- C-type Sc2O3, Ca_i, ground-state configuration along the migration path: DFT-PBEsol (remark: not checked against measurements) lowest eigenvalue of the elastic dipole tensor in charge state +2, with the Fermi level at the VBM (positive for lattice expansion) 15.2 eV, median eigenvalue of Pij for q = +2 and EF = Ev (positive = lattice expansion) 15.8 eV, P_max(q = +2, EF = E_VBM), largest eigenvalue of the elastic dipole tensor (positive = expansion) 15.8 eV
- quartz (SiO2) (P3_221, No. 154), Ga_Si–C_O complex, global-minimum configuration found for each charge state: DFT-HSE06 (remark: the supercell may bias an open shell's anisotropy; not checked against measurements) lowest eigenvalue of the elastic dipole tensor in charge state 0 (positive for lattice expansion) -18.3 eV, second-largest principal component of the elastic dipole tensor for charge state 0 (positive if the defect expands the lattice) 2.0 eV, largest eigenvalue of the defect force-dipole tensor at charge 0 (positive when the defect expands the lattice) 14.2 eV